First-principles data

Compound  Symmetry  Theory  Result  expt.
orthorhombic YNiAl₂  Cmcm  rev-vdW-DF2  volume 17.7 Å³ per atom  -
dreyerite (bismuth vanadate)  -  rVV10  elastic constant C33 256 GPa; elastic constant C44 33.5 GPa; elastic constant C66 8.0 GPa  -
cubic lithium zinc phosphide  F4̄3m  r²SCAN0  calculated band gap 2.71 eV  band gap = 2.04 eV (direct)
Cr3Si  Pm-3n  HSEsol  spin moment of Cr 3.15 μB  -